Relaxed structures from a DFT study of S on Si's site at the 90° Shockley partial in Si (Fd-3m)

They can include metastable forms and reference structures, such as a clean host or a free molecule. Learned potentials proposed many of the starting structures, and made any amorphous part.

The defect in the dipole's cell (SSi575), relaxed in r2SCAN:
576
Lattice="18.8602 -18.9094 0.0129 21.0645 18.9094 -0.0214 0 0 15.3992" pbc="T T T"
Si 19.649 -16.149 0.024
Si 21.834 -15.345 0.024
Si 15.074 -13.001 0.016
Si 21.742 -12.987 0.017
Si 17.295 -12.205 0.019
Si 23.926 -12.155 0.015
Si 10.545 -9.878 0.017
Si 17.261 -9.841 0.016
Si 23.902 -9.812 0.012
Si 19.486 -9.055 0.015
Si 19.511 -6.697 0.016
Si 26.13 -6.687 0.005
Si 8.259 -5.887 0.012
Si 15.065 -5.901 0.009
Si 21.737 -5.908 0.015
Si 28.335 -5.902 0.004
Si 21.824 -3.553 0.018
Si 8.185 -3.512 0.002
Si 15.16 -3.533 0.009
Si 28.404 -3.542 0.046
Si 3.684 -2.758 0.023
Si 17.433 -2.759 0.011
Si 24.053 -2.768 0.022
Si 17.724 -0.409 0.019
Si 1.11 0.4 0.045
Si 19.958 0.401 0.007
Si 20.247 2.75 0.012
Si 34.025 2.697 0.014
Si 7.341 2.794 0.005
Si 13.74 2.898 0.02
Si 29.344 3.39 0.013
Si 22.496 3.547 0.014
Si 36.231 3.546 0.006
Si 15.95 3.606 0.01
Si 29.358 5.799 0.008
Si 16.014 5.941 0.01
Si 22.612 5.905 0.008
Si 31.607 6.626 -0.004
Si 18.223 6.715 0.005
Si 24.858 6.675 0.011
Si 24.892 9.042 0.006
Si 18.247 9.061 0.004
Si 13.852 9.83 0.018
Si 27.129 9.822 0.012
Si 20.456 9.851 0
Si 13.834 12.163 0.042
Si 20.424 12.206 -0.004
Si 27.104 12.199 0.002
Si 16.026 12.952 -0.015
Si 22.634 12.992 -0.003
Si 22.541 15.352 -0.005
Si 18.115 16.136 -0.009
Si 30.625 -2.853 0.118
Si 3.366 -0.397 0.091
Si 7.63 0.429 0.075
Si 13.343 0.616 0.267
Si 31.128 -0.609 0.591
Si 11.131 0.619 1.261
Si 33.328 -0.594 1.652
Si 11.716 -3.428 1.81
Si 10.576 2.872 1.764
Si 16.33 -16.149 1.944
Si 18.529 -15.346 1.948
Si 18.425 -12.99 1.942
Si 25.026 -12.955 1.926
Si 13.897 -12.262 1.939
Si 20.631 -12.198 1.941
Si 13.89 -9.87 1.932
Si 20.597 -9.843 1.937
Si 27.188 -9.812 1.908
Si 9.43 -9.05 1.943
Si 16.13 -9.067 1.942
Si 29.401 -9.076 1.918
Si 22.804 -9.042 1.939
Si 29.399 -6.751 1.922
Si 16.161 -6.691 1.945
Si 22.829 -6.693 1.938
Si 9.433 -6.644 1.932
Si 18.407 -5.912 1.943
Si 25.044 -5.911 1.931
Si 11.684 -5.828 1.872
Si 25.127 -3.561 1.939
Si 18.505 -3.548 1.948
Si 33.751 -2.883 1.919
Si 20.752 -2.754 1.944
Si 14.051 -2.702 1.914
Si 20.996 -0.4 1.941
Si 27.592 -0.442 1.89
Si 23.247 0.404 1.925
Si 37.733 0.403 1.923
Si 23.599 2.744 1.931
Si 4.08 2.761 1.939
Si 16.961 2.754 1.94
Si 32.738 3.375 1.926
Si 25.901 3.472 1.924
Si 6.229 3.611 1.91
Si 19.184 3.55 1.94
Si 12.709 3.736 1.924
Si 32.719 5.79 1.92
Si 19.293 5.905 1.933
Si 25.987 5.855 1.92
Si 12.733 6.044 1.93
Si 28.251 6.612 1.949
Si 14.95 6.741 1.934
Si 21.517 6.699 1.933
Si 8.343 6.774 1.864
Si 28.267 9.016 1.933
Si 14.956 9.068 1.939
Si 21.554 9.059 1.929
Si 23.781 9.843 1.929
Si 17.154 9.852 1.929
Si 17.12 12.195 1.924
Si 23.757 12.208 1.926
Si 19.314 12.989 1.923
Si 25.981 13.005 1.927
Si 19.218 15.339 1.916
Si 21.404 16.141 1.919
Si 21.1 18.502 1.933
Si 31.6 -6.01 2.004
Si 4.836 -3.537 1.952
Si 27.342 -2.791 1.97
Si 7.059 -2.707 1.96
Si 14.521 -0.372 2.014
Si 4.489 0.415 2.011
Si 16.737 0.4 1.968
Si 30.383 2.631 2.011
Si 31.582 -3.689 2.059
Si 6.799 -0.339 2.114
Si 29.801 0.322 2.26
Si 11.232 -0.341 3.468
Si 34.269 0.332 3.67
Si 9.468 3.688 3.699
Si 26.087 -9.068 3.842
Si 12.775 -9.038 3.849
Si 12.789 -6.637 3.828
Si 10.658 -2.649 3.758
Si 24.283 -0.407 3.846
Si 36.579 -0.415 3.783
Si 26.502 0.369 3.799
Si 33.99 2.695 3.827
Si 13.68 2.789 3.833
Si 36.213 3.527 3.837
Si 9.45 6.014 3.767
Si 24.874 6.673 3.846
Si 11.64 6.784 3.85
Si 24.912 9.051 3.846
Si 20.415 12.195 3.85
Si 27.147 12.246 3.846
Si 22.523 15.339 3.845
Si 18.112 16.146 3.836
Si 19.649 -16.149 3.874
Si 21.834 -15.344 3.875
Si 15.065 -13.017 3.86
Si 21.735 -12.993 3.866
Si 17.288 -12.217 3.864
Si 23.926 -12.194 3.861
Si 10.546 -9.879 3.863
Si 17.26 -9.852 3.862
Si 23.889 -9.851 3.859
Si 19.485 -9.063 3.862
Si 19.516 -6.704 3.862
Si 26.091 -6.742 3.854
Si 28.304 -6.039 3.852
Si 15.05 -5.873 3.869
Si 21.74 -5.907 3.862
Si 8.323 -5.809 3.866
Si 28.331 -3.734 3.868
Si 21.839 -3.552 3.861
Si 34.817 -3.603 3.873
Si 15.12 -3.496 3.876
Si 8.311 -3.392 3.857
Si 3.658 -2.768 3.868
Si 24.063 -2.76 3.859
Si 17.411 -2.745 3.876
Si 3.339 -0.407 3.879
Si 17.7 -0.394 3.935
Si 1.106 0.402 3.86
Si 13.427 0.43 3.908
Si 19.962 0.401 3.896
Si 26.985 2.693 3.881
Si 20.26 2.751 3.863
Si 7.297 2.895 3.861
Si 22.51 3.546 3.858
Si 15.899 3.552 3.86
Si 29.355 5.813 3.906
Si 15.993 5.902 3.856
Si 22.623 5.907 3.853
Si 31.609 6.626 3.854
Si 18.206 6.692 3.857
Si 18.236 9.044 3.852
Si 11.636 9.106 3.852
Si 13.859 9.816 3.87
Si 20.446 9.839 3.855
Si 27.151 9.852 3.851
Si 13.845 12.137 3.893
Si 16.021 12.964 3.856
Si 22.624 12.981 3.85
Si 30.468 -2.877 3.989
Si 29.324 3.415 3.959
Si 7.71 0.605 4.128
Si 29.895 -0.627 4.467
Si 9.91 0.611 5.13
Si 27.704 -0.617 5.545
Si 10.445 2.857 5.632
Si 11.707 -3.437 5.743
Si 33.441 -0.422 5.707
Si 37.679 0.388 5.726
Si 8.356 6.752 5.717
Si 16.297 -16.161 5.791
Si 18.506 -15.362 5.796
Si 18.412 -13.002 5.793
Si 25.023 -12.943 5.8
Si 13.941 -12.213 5.786
Si 20.62 -12.211 5.792
Si 20.585 -9.855 5.79
Si 13.914 -9.837 5.773
Si 27.194 -9.825 5.762
Si 9.43 -9.054 5.79
Si 16.149 -9.052 5.785
Si 22.792 -9.061 5.784
Si 29.399 -9.061 5.793
Si 9.433 -6.652 5.788
Si 16.177 -6.684 5.783
Si 22.813 -6.714 5.787
Si 29.399 -6.741 5.799
Si 31.606 -6.006 5.822
Si 18.422 -5.908 5.787
Si 25.023 -5.943 5.779
Si 11.679 -5.835 5.767
Si 4.821 -3.556 5.782
Si 25.086 -3.608 5.784
Si 18.526 -3.549 5.786
Si 27.295 -2.897 5.769
Si 20.774 -2.751 5.788
Si 33.706 -2.787 5.777
Si 7.029 -2.711 5.774
Si 14.013 -2.695 5.824
Si 21.051 -0.402 5.8
Si 4.327 0.407 5.826
Si 23.287 0.406 5.788
Si 16.949 2.75 5.791
Si 4.081 2.772 5.787
Si 23.594 2.753 5.786
Si 19.183 3.542 5.786
Si 25.868 3.521 5.786
Si 32.862 3.498 5.786
Si 6.236 3.631 5.804
Si 12.654 3.596 5.759
Si 12.698 5.944 5.765
Si 19.293 5.901 5.782
Si 25.973 5.886 5.782
Si 32.785 5.871 5.774
Si 14.917 6.689 5.78
Si 21.521 6.689 5.781
Si 28.228 6.662 5.8
Si 14.942 9.024 5.785
Si 21.555 9.049 5.777
Si 28.257 9.046 5.783
Si 17.143 9.826 5.777
Si 23.785 9.822 5.777
Si 17.119 12.17 5.773
Si 23.754 12.19 5.771
Si 19.306 12.991 5.771
Si 25.974 12.988 5.771
Si 19.216 15.349 5.767
Si 21.405 16.146 5.769
Si 21.095 18.509 5.754
Si 31.583 -3.684 5.861
Si 6.533 -0.375 5.886
Si 16.58 0.408 5.861
Si 30.634 2.674 5.861
Si 14.258 -0.333 5.956
Si 31.242 0.364 6.066
Si 9.814 -0.372 7.314
Si 10.406 -2.682 7.6
Si 26.753 0.333 7.579
Si 9.463 3.681 7.591
Si 9.44 6.005 7.646
Si 19.642 -16.151 7.721
Si 21.829 -15.349 7.722
Si 15.069 -13.008 7.717
Si 21.738 -12.991 7.717
Si 17.291 -12.208 7.72
Si 23.922 -12.161 7.716
Si 10.55 -9.872 7.717
Si 17.261 -9.842 7.716
Si 23.897 -9.819 7.711
Si 12.785 -9.057 7.7
Si 19.486 -9.054 7.716
Si 26.103 -9.037 7.688
Si 12.813 -6.671 7.678
Si 19.518 -6.694 7.717
Si 26.125 -6.698 7.702
Si 8.259 -5.888 7.712
Si 15.068 -5.898 7.71
Si 21.745 -5.902 7.713
Si 28.336 -5.934 7.721
Si 28.39 -3.594 7.717
Si 34.804 -3.609 7.691
Si 8.185 -3.513 7.702
Si 15.164 -3.531 7.71
Si 21.849 -3.543 7.715
Si 3.683 -2.759 7.721
Si 17.438 -2.757 7.712
Si 24.083 -2.75 7.706
Si 17.74 -0.408 7.725
Si 24.44 -0.408 7.652
Si 36.691 -0.409 7.686
Si 34.456 0.331 7.672
Si 1.093 0.396 7.73
Si 19.983 0.398 7.714
Si 20.257 2.748 7.714
Si 27.026 2.689 7.67
Si 34.013 2.68 7.713
Si 7.34 2.793 7.705
Si 13.739 2.901 7.72
Si 29.333 3.437 7.718
Si 22.508 3.541 7.714
Si 36.219 3.536 7.706
Si 15.949 3.608 7.711
Si 29.362 5.828 7.707
Si 16.013 5.942 7.71
Si 22.617 5.899 7.711
Si 31.613 6.636 7.698
Si 18.223 6.716 7.705
Si 24.867 6.658 7.718
Si 11.64 6.756 7.689
Si 24.897 9.031 7.71
Si 11.637 9.082 7.699
Si 18.246 9.062 7.704
Si 13.857 9.805 7.707
Si 27.13 9.821 7.714
Si 20.455 9.852 7.7
Si 13.843 12.127 7.719
Si 20.422 12.208 7.697
Si 27.104 12.198 7.702
Si 16.019 12.96 7.688
Si 22.633 12.992 7.695
Si 22.539 15.352 7.694
Si 18.106 16.14 7.69
Si 30.602 -2.873 7.817
Si 3.356 -0.399 7.781
Si 7.631 0.429 7.775
Si 13.341 0.618 7.968
Si 31.096 -0.604 8.208
Si 11.13 0.62 8.961
Si 11.716 -3.427 9.509
Si 33.215 -0.587 9.489
Si 10.575 2.872 9.464
Si 16.327 -16.151 9.643
Si 18.526 -15.346 9.647
Si 18.425 -12.989 9.642
Si 25.024 -12.956 9.627
Si 13.898 -12.263 9.641
Si 20.632 -12.197 9.64
Si 13.893 -9.87 9.632
Si 20.599 -9.841 9.637
Si 27.184 -9.813 9.612
Si 16.132 -9.066 9.643
Si 29.391 -9.07 9.639
Si 9.432 -9.05 9.644
Si 22.807 -9.038 9.638
Si 16.165 -6.689 9.645
Si 22.837 -6.688 9.637
Si 29.388 -6.744 9.649
Si 9.434 -6.644 9.632
Si 18.412 -5.909 9.642
Si 25.053 -5.902 9.629
Si 11.685 -5.828 9.572
Si 25.144 -3.551 9.629
Si 18.514 -3.545 9.647
Si 33.73 -2.871 9.631
Si 20.767 -2.752 9.638
Si 27.361 -2.778 9.641
Si 14.052 -2.701 9.612
Si 21.055 -0.402 9.637
Si 27.632 -0.435 9.632
Si 23.338 0.391 9.591
Si 37.727 0.401 9.614
Si 23.618 2.738 9.63
Si 4.077 2.761 9.637
Si 16.961 2.756 9.64
Si 32.741 3.375 9.627
Si 19.186 3.55 9.637
Si 25.92 3.451 9.633
Si 6.227 3.611 9.609
Si 12.708 3.736 9.625
Si 25.997 5.842 9.638
Si 32.723 5.789 9.621
Si 19.293 5.905 9.631
Si 12.732 6.045 9.633
Si 14.949 6.741 9.635
Si 21.518 6.699 9.631
Si 8.34 6.773 9.567
Si 28.267 9.019 9.637
Si 14.955 9.067 9.64
Si 21.554 9.058 9.628
Si 23.781 9.842 9.627
Si 17.152 9.855 9.628
Si 17.117 12.199 9.623
Si 23.757 12.208 9.624
Si 19.311 12.994 9.622
Si 25.98 13.005 9.627
Si 19.213 15.344 9.616
Si 21.4 16.143 9.616
Si 21.094 18.503 9.623
Si 31.609 -6.074 9.672
Si 31.603 -3.778 9.708
Si 4.835 -3.537 9.651
Si 7.058 -2.707 9.659
Si 14.521 -0.372 9.712
Si 4.483 0.414 9.704
Si 16.737 0.402 9.665
Si 30.39 2.65 9.684
Si 28.255 6.617 9.655
Si 6.795 -0.339 9.81
Si 29.818 0.351 9.862
Si 11.23 -0.341 11.167
Si 34.326 0.328 11.398
Si 9.467 3.689 11.399
Si 12.775 -9.039 11.549
Si 26.101 -9.041 11.544
Si 12.789 -6.638 11.527
Si 24.07 -2.764 11.55
Si 10.657 -2.65 11.457
Si 36.626 -0.395 11.512
Si 33.991 2.687 11.529
Si 13.681 2.787 11.53
Si 22.512 3.543 11.548
Si 36.21 3.522 11.538
Si 9.45 6.014 11.467
Si 24.874 6.678 11.546
Si 18.236 9.044 11.549
Si 24.911 9.055 11.546
Si 20.414 12.197 11.547
Si 27.147 12.247 11.547
Si 22.622 12.984 11.547
Si 22.522 15.342 11.542
Si 18.115 16.159 11.539
Si 19.652 -16.144 11.572
Si 21.837 -15.338 11.574
Si 15.068 -13.021 11.56
Si 21.74 -12.985 11.566
Si 17.29 -12.216 11.565
Si 23.932 -12.181 11.561
Si 10.547 -9.881 11.564
Si 17.263 -9.851 11.562
Si 23.901 -9.833 11.56
Si 19.488 -9.061 11.562
Si 19.519 -6.701 11.562
Si 26.118 -6.703 11.554
Si 15.05 -5.873 11.567
Si 21.744 -5.904 11.56
Si 28.319 -5.934 11.578
Si 8.322 -5.808 11.565
Si 21.84 -3.55 11.56
Si 28.392 -3.587 11.567
Si 34.817 -3.593 11.571
Si 15.12 -3.495 11.573
Si 8.31 -3.392 11.557
Si 30.592 -2.87 11.613
Si 3.658 -2.767 11.566
Si 17.412 -2.745 11.57
Si 31.023 -0.604 11.589
Si 3.34 -0.405 11.573
Si 17.707 -0.395 11.625
Si 24.303 -0.416 11.57
Si 1.11 0.405 11.55
Si 13.426 0.428 11.604
Si 19.973 0.399 11.575
Si 26.535 0.351 11.564
Si 20.261 2.75 11.559
Si 27.014 2.687 11.62
Si 7.295 2.895 11.56
Si 15.898 3.555 11.56
Si 29.361 5.806 11.607
Si 15.991 5.907 11.559
Si 22.624 5.906 11.551
Si 31.613 6.623 11.555
Si 18.205 6.693 11.554
Si 11.641 6.784 11.553
Si 11.639 9.105 11.558
Si 13.861 9.819 11.574
Si 20.445 9.841 11.552
Si 27.151 9.853 11.553
Si 13.849 12.14 11.593
Si 16.024 12.972 11.556
Si 29.35 3.404 11.658
Si 7.706 0.605 11.826
Si 9.908 0.61 12.829
Si 10.445 2.855 13.331
Si 11.706 -3.438 13.442
Si 33.441 -0.402 13.423
Si 37.743 0.4 13.431
Si 8.357 6.758 13.416
Si 16.31 -16.156 13.49
Si 18.515 -15.354 13.497
Si 18.42 -12.995 13.493
Si 25.025 -12.938 13.499
Si 13.939 -12.218 13.484
Si 20.628 -12.201 13.492
Si 13.912 -9.841 13.472
Si 20.594 -9.844 13.489
Si 27.198 -9.817 13.461
Si 9.429 -9.055 13.489
Si 16.147 -9.053 13.484
Si 22.804 -9.044 13.484
Si 29.399 -9.045 13.49
Si 9.432 -6.652 13.487
Si 16.175 -6.686 13.481
Si 22.826 -6.693 13.487
Si 29.406 -6.717 13.494
Si 31.614 -5.99 13.526
Si 18.419 -5.91 13.485
Si 25.045 -5.918 13.481
Si 11.678 -5.836 13.465
Si 31.6 -3.671 13.55
Si 4.82 -3.554 13.482
Si 18.519 -3.551 13.483
Si 25.091 -3.568 13.49
Si 20.767 -2.754 13.485
Si 27.307 -2.824 13.497
Si 33.72 -2.772 13.477
Si 7.028 -2.71 13.473
Si 14.012 -2.696 13.522
S 27.525 -0.548 13.461
Si 21.027 -0.402 13.494
Si 4.324 0.409 13.525
Si 23.254 0.413 13.48
Si 30.646 2.628 13.549
Si 16.947 2.749 13.487
Si 4.082 2.774 13.486
Si 23.582 2.758 13.486
Si 19.181 3.542 13.481
Si 25.856 3.532 13.485
Si 32.86 3.485 13.484
Si 6.237 3.634 13.504
Si 12.656 3.591 13.457
Si 12.701 5.937 13.463
Si 19.291 5.901 13.479
Si 25.971 5.896 13.483
Si 32.784 5.861 13.475
Si 14.915 6.697 13.484
Si 21.519 6.69 13.476
Si 28.232 6.652 13.501
Si 14.94 9.036 13.495
Si 21.554 9.05 13.474
Si 28.259 9.04 13.484
Si 17.145 9.824 13.475
Si 23.781 9.83 13.473
Si 17.122 12.166 13.467
Si 23.752 12.196 13.469
Si 19.309 12.991 13.471
Si 25.973 12.99 13.47
Si 19.219 15.348 13.463
Si 21.409 16.147 13.47
Si 21.134 18.514 13.463
Si 6.53 -0.374 13.585
Si 16.578 0.407 13.55
Si 14.257 -0.334 13.651
Si 31.183 0.3 13.752
Si 9.814 -0.372 15.013
Si 10.407 -2.682 15.299
Si 26.546 0.339 15.348
Si 34.544 0.372 15.319
Si 9.464 3.681 15.29
Si 9.442 6.005 15.343
Si 12.781 -9.062 15.398
Si 26.109 -9.029 15.386
Si 12.809 -6.675 15.377
Si 34.814 -3.621 15.378
Si 24.296 -0.421 15.391
Si 36.75 -0.409 15.375
Si 27.008 2.683 15.356
Si 11.644 6.753 15.382
Si 11.643 9.077 15.386
